DFT results

At the r²SCAN + SOC level, n-type carriers in trigonal Sn2Sb2Te4S (P-3m1) (remark: The undoped crystal's own electrons and holes change the coefficient by 10 μV/K or more up to 10¹⁸ per cm³ at 300 K, up to 10¹⁹ at 600 K and up to 10²⁰ at 900 K, and the second set's often at heavier doping and lower temperature too. Those values, of which some even have their sign reversed, hang on the gap, and on giving electrons and holes the same relaxation time. r2SCAN usually makes a gap too narrow. HSE06 gives these bands a gap of 0.11 eV) shows a thermopower at 600 K for a doping level of 1e+21 cm⁻³ of -88 uV/K. At the HSE06 + SOC level, n-type carriers in triclinic bismuth octaborate (Bi2B8O15) (P-1) (remark: The electrons are so heavy that they may hop rather than move in bands, which the calculation assumes) shows a thermopower at 600 K for a doping level of 1e+18 cm⁻³ of -743 uV/K, a thermopower at 600 K for a doping level of 1e+19 cm⁻³ of -544 uV/K, a thermopower at 600 K for a doping level of 1e+20 cm⁻³ of -346 uV/K and a thermopower at 600 K for a doping level of 1e+21 cm⁻³ of -149 uV/K. At the HSE06 + SOC level, hole carriers in tetragonal InBaGeF (P4/nmm) shows a thermopower at 600 K for a doping level of 1e+20 cm⁻³ of 9 uV/K. At the HSE06 + SOC level, holes in 3R-CaSi2 (R-3m) shows a thermopower at 600 K for a doping level of 1e+18 cm⁻³ of -46 uV/K, a thermopower at 600 K for a doping level of 1e+19 cm⁻³ of -46 uV/K, a thermopower at 600 K for a doping level of 1e+20 cm⁻³ of -42 uV/K and a thermopower at 600 K for a doping level of 1e+21 cm⁻³ of 15 uV/K. At the HSE06 + SOC level, n-type carriers in trigonal CaSb4Te7 (P-3m1) shows a thermopower at 600 K for a doping level of 1e+18 cm⁻³ of -104 uV/K. At the HSE06 + SOC level, holes in ZnH2C4O4 (C2/c) shows a thermopower at 600 K for a doping level of 1e+21 cm⁻³ of 212 uV/K. According to r²SCAN + SOC, hole carriers in tetragonal Ir5Mg2B2As (P4/mbm) (remark: The undoped crystal's own electrons and holes change the coefficient by 10 μV/K or more up to 10²¹ per cm³ at 300 K, up to 10²¹ at 600 K and up to 10²¹ at 900 K, and the second set's often at heavier doping and lower temperature too. Those values, of which some even have their sign reversed, hang on the overlap, and on giving electrons and holes the same relaxation time. r2SCAN can close a real gap) has a thermopower at 600 K for a doping level of 1e+20 cm⁻³ of -5 uV/K. At the HSE06 + SOC level, holes in Rb2TiF6 (P63mc) (remark: The holes are so heavy that they may hop rather than move in bands, which the calculation assumes) shows a thermopower at 600 K for a doping level of 1e+18 cm⁻³ of 916 uV/K, a thermopower at 600 K for a doping level of 1e+19 cm⁻³ of 718 uV/K, a thermopower at 600 K for a doping level of 1e+20 cm⁻³ of 519 uV/K and a thermopower at 600 K for a doping level of 1e+21 cm⁻³ of 321 uV/K.